DFT results

Calculations on C3H9Cl3N2Si (P21/c) with r2SCAN+rVV10 yield a formation energy of -0.4 eV atom⁻¹.

With r2SCAN+rVV10, we obtain for Cs2TaAt6 (I4/mmm) a formation energy of -0.9 eV atom⁻¹.

Calculations on Li2VPN4 (I-4) with r2SCAN meta-GGA yield a formation energy of -1.0 eV atom⁻¹.

Calculations on Na2Pt(SeO3)2 (C2/m) with r2SCAN meta-GGA yield a formation energy of -1.1 eV atom⁻¹.

With r2SCAN+rVV10, we obtain for Sr8Bi5Cl (I-4) a formation energy of -1.3 eV atom⁻¹.

Calculations on Ca2(OH)2BrCl (P3m1) with r2SCAN meta-GGA yield a formation energy of -2.3 eV atom⁻¹.

Calculations on Cu3Fe4AmO12 (Im-3) with r2SCAN+U yield a formation energy of -1.6 eV atom⁻¹.

With r2SCAN+rVV10, we obtain for Ba2FeTe3 (Pnma) a formation energy of -1.4 eV atom⁻¹.

With r2SCAN meta-GGA, we obtain for Cs2CaZn2O4 (C2/m) a formation energy of -1.8 eV atom⁻¹.

Calculations on Ba6Sr2Ca3 (C2/m) with r2SCAN meta-GGA yield a formation energy of 0.0 eV atom⁻¹.

With r2SCAN meta-GGA, we obtain for Li3Mg2PdO6 (C2/m) a formation energy of -1.9 eV atom⁻¹.

With r2SCAN meta-GGA, we obtain for Ni2RhIr (I-4m2) a formation energy of 0.0 eV atom⁻¹.

With r2SCAN+rVV10, we obtain for RbMnZrSe3 (Cmcm) a formation energy of -1.4 eV atom⁻¹.

Calculations on C16H15N2O3P (P-1) with r2SCAN+rVV10 yield a formation energy of -0.3 eV atom⁻¹.

With r2SCAN meta-GGA, we obtain for NiPt3Cu12 (P4/mmm) a formation energy of -0.1 eV atom⁻¹.

With r2SCAN+U, we obtain for Bi2FeF8 (C2/m) a formation energy of -2.6 eV atom⁻¹.

With r2SCAN meta-GGA, we obtain for LaRuGe2Si (I4mm) a formation energy of -0.7 eV atom⁻¹.

Calculations on ScHf3Si4 (Pm) with r2SCAN meta-GGA yield a formation energy of -0.8 eV atom⁻¹.

With r2SCAN meta-GGA, we obtain for ScMgPtIn (F-43m) a formation energy of -0.7 eV atom⁻¹.

Calculations on ordered SrTe0.8Se0.2 (I4/mmm) with r2SCAN+rVV10 yield a formation energy of -2.1 eV atom⁻¹.

With r2SCAN meta-GGA, we obtain for CaPt3Si2 (C2/m) a formation energy of -1.0 eV atom⁻¹.

Calculations on Li3HfV2Se6 (C2/m) with r2SCAN meta-GGA yield a formation energy of -1.3 eV atom⁻¹.

With r2SCAN meta-GGA, we obtain for K14In4O13 (P21/c) a formation energy of -1.5 eV atom⁻¹.

With r2SCAN meta-GGA, we obtain for TiPd6Bi (P4/mmm) a formation energy of -0.4 eV atom⁻¹.

With r2SCAN meta-GGA, we obtain for ZrTiC2 (R-3m) a formation energy of -0.9 eV atom⁻¹.

With r2SCAN+rVV10, we obtain for C14H14B2N2NiO8S4 (P-1) a formation energy of -0.5 eV atom⁻¹.

With r2SCAN meta-GGA, we obtain for Zr2Ni3Si (P63/mmc) a formation energy of -0.6 eV atom⁻¹.

With r2SCAN meta-GGA, we obtain for Ra2(NO3)(OH)3 (P-62m) a formation energy of -1.6 eV atom⁻¹.

With r2SCAN+rVV10, we obtain for Li2BaSb2 (I4/mmm) a formation energy of -1.0 eV atom⁻¹.

With r2SCAN+rVV10, we obtain for Ba5P3H (P63/mcm) a formation energy of -1.2 eV atom⁻¹.

With r2SCAN meta-GGA, we obtain for BaZnTi2O6 (C2/c) a formation energy of -3.0 eV atom⁻¹.

With r2SCAN+rVV10, we obtain for MnFeTe4 (C2/m) a formation energy of -0.2 eV atom⁻¹.